Simulation summary

With HSE12, we obtain for Al₄NiRu₄Ge (Cm) (remark: doubtful: it includes the strain energy of another functional's geometry) a mixing energy relative to Ru₄NiGe₅ and Ru₄NiAl₅ in the C2/m structure of -84.78 meV per atom.